With r2SCAN+rVV10, we obtain for Mo substituting for vanadium (site 1 of 3) in monoclinic V$_{5}$Al (space group C2/m) (1 in every 20 substituted) a density of electronic states g(E) within roughly 0.4 eV on either side of the Fermi level of 1.001 states/eV per atom.

Calculations on monoclinic La$_{8}$Te$_{3}$S$_{9}$ (space group C2) with PET-OMat-S+D3(BJ) (machine-learned potential) yield a bulk modulus K of 38 GPa.

With DFT (r2SCAN), we obtain for the (100) surface of Cs2PbBrI3 (space group Immm) (8.8 Å film) a surface formation energy of 0.1 J/m².

Calculations on Cd substituting for In in monoclinic InGaAlN$_{3}$ (space group Cc) (1 in every 6 substituted) with DFT (PBEsol) yield an energy of substitution of 2.3 eV.

With hybrid DFT (HSE06), we obtain for the (11-20) facet of rhombohedral CsRhSe$_{2}$ (space group R3m) (thickness t = 7.8 Å) an ionization potential of 3.7 eV.

With MACE-MPA-0 (machine-learned potential), we obtain for monoclinic Mn$_{3}$Pd$_{7}$ (space group C2/m) (remark: not the ground state) a cell volume per atom of 15 Å³/atom.

With vdW-DF3-opt1, we obtain for Ta substituting for Sc in tetragonal Sc$_{2}$TiNbGe$_{2}$ (space group P-4m2) (1 in every 8 substituted) (remark: doubtful: it includes the strain energy of another functional's geometry) an energy of substitution of 1.1 eV.

Calculations on orthorhombic Sr$_{2}$PdSn$_{3}$ (space group Fmmm) with hybrid DFT (HSE06) yield a density of electronic states g(E) within roughly 0.4 eV on either side of the Fermi level of 0.375 states/eV per atom, a Voigt–Reuss–Hill shear modulus of 23.16 GPa, a Young's modulus E in the Hill approximation of 59.07 GPa and an isotropic Poisson ratio (VRH) of 0.276.

Calculations on a neutral S-site vacancy (site 1 of 4) in monoclinic In$_{5}$S$_{7}$ (space group C2/m) (36-site supercell, μ_S at the S-rich limit) with PET-OMat-S (machine-learned potential) yield a defect formation energy of 1.4 eV.

With DFT (r2SCAN), we obtain for the (010) facet of orthorhombic Y$_{2}$Al (space group Pnma) (thickness t = 7.6 Å) a mean nearest-neighbor separation of 3.108 Å, a geometric slab thickness excluding atomic radii of 5.393 Å and a minimum distance between any two atoms of 2.989 Å.

Calculations on a (001) film of ScVSb (about 13 Å thick (on the ordered crystal's own axes), with Zr for the outermost Sc) with AM05 yield a magnetization M of 0.0 μB per atom.

Calculations on monoclinic Hg$_{2}$Mo$_{2}$O$_{7}$ (space group P2/c) with hybrid DFT (HSE06) yield a computed largest E$_{g}$ near the Fermi energy of 3.178 eV and a computed electronic gap between occupied and empty levels of 3.178 eV.